Compound & System & Functional & Remark & Theoretical shift in bandgap energy from the undoped to the doped crystal (host-like band edges) [eV] \\
\hline
Al-substituted 3C-SiC (F-43m, 1.56% of the Si sublattice, dopant concentration 7.6×10²⁰ cm⁻³) & periodic dopants in the neutral charge state, lattice vectors of the r2SCAN-relaxed undoped host, spin-orbit effects omitted & TASK on r2SCAN geometries & the same calculation in HSE06 missed its lab check & -0.027 \\
P-doped Si3Ge (P-4m2) with 12.5% of the Ge sites substituted (1.5×10²¹ cm⁻³) & neutral dopants arranged periodically in an ordered alloy, fixed undoped r2SCAN cell, without spin-orbit interaction & TASK on r2SCAN geometries & the same calculation in HSE06 missed its lab check & -0.047 \\
R3m InGaZnO4 with 11.1% of the In atoms replaced by W (1.4×10²¹ cm⁻³) & ordered uncharged dopants of point symmetry m, crystal with separate gallium and zinc layers, r2SCAN-optimized lattice of the undoped material, spin-orbit effects ignored & HSE06 on r2SCAN geometries & this method missed its lab check; dopant states pin the Fermi level, so the carrier count is an estimate & 0.037 \\
Re-substituted 2H-MoTe2 (P63/mmc, 4.17% of Mo replaced, N_Re = 5.4×10²⁰ cm⁻³) & bulk layered crystal, periodic array of neutral dopants, at the undoped r2SCAN+rVV10 lattice, site symmetry mm2, no spin-orbit coupling & LAK on r2SCAN+rVV10 geometries & not checked against measurements; another form is close in energy, and other methods may prefer it; other states lie between the host-like edges & 0.012 \\